Compound & Space group & System & Method & Substitution energy [eV] \\
\hline
L12 SnPt$_3$ & Pm$\bar{3}$m, cubic & Ti atom occupying a Sn lattice site, substitution level 1/8 & hybrid DFT (HSE06) & -1.83 \\
Al$_3$Cu$_2$RhHf$_3$ & P31m, trigonal & Fe atom occupying a Rh lattice site, substitution level 1/6 & r2SCAN+rVV10 & 2.17 \\
Ni$_6$GeTe$_2$ & I4mm, tetragonal & Se atom occupying a Te lattice site (8-fold site), substitution level 1/8 & PET-MAD-S 1.6 (machine-learned potential) & -0.06 \\
Pd$_4$IrMg$_5$ & P4/mmm, tetragonal & Cu atom occupying an Ir lattice site, substitution level 1/4 & DFT (r2SCAN) & 0.37 \\